* monoclinic Cu2MgHfSe4 [#6], temperature: 600: scattering in proportion to the density of states in r2SCAN with spin-orbit coupling thermopower of the undoped material at 600 K with DOS-proportional scattering 98 μV/K
* orthorhombic NaCdSb [#62], temperature: 600: scattering in proportion to the density of states in r2SCAN with spin-orbit coupling thermopower of the undoped material at 600 K with DOS-proportional scattering -222 μV/K
* rhombohedral Li4CaBi2 [#166], temperature: 600: scattering in proportion to the density of states in r2SCAN with spin-orbit coupling thermopower of the undoped material at 600 K with DOS-proportional scattering 284 μV/K
* tetragonal PrH3 [#139]: scattering in proportion to the density of states in r2SCAN with spin-orbit coupling thermopower of the undoped material at 600 K with DOS-proportional scattering -135 μV/K, Seebeck coefficient at 600 K and an electron concentration of 10²⁰ cm⁻³ with a scattering rate proportional to the density of states -149 μV/K, Seebeck coefficient α at 600 K for 10²⁰ cm⁻³ hole doping with relaxation time τ ∝ 1/DOS 203 μV/K
* tetragonal ThOTe [#129], temperature: 600: scattering in proportion to the density of states in PBEsol with spin-orbit coupling thermopower of the undoped material at 600 K with DOS-proportional scattering -9 μV/K
* monoclinic Hg2O [#15], temperature: 600: scattering in proportion to the density of states in r2SCAN with spin-orbit coupling thermopower of the undoped material at 600 K with DOS-proportional scattering -399 μV/K
* rhombohedral SrSn2As2 [#166], temperature: 600: scattering in proportion to the density of states in r2SCAN with spin-orbit coupling thermopower of the undoped material at 600 K with DOS-proportional scattering 68 μV/K